DFT results

We ran ωB97M-V/SMD//B3LYP-D4 with no outer waters on aqueous [In(C2HO4)(H2O)5]²⁺ (octahedral, singlet, ligand bound by 1 carboxyl O, protonated at carboxyl O; ligand, in any protonation state: oxalate) and found that its Wiberg bond order from In to the ligand's carboxyl O is 0.39, its lowest Wiberg bond order from In to water is 0.31 and its highest Wiberg bond order from In to water is 0.33.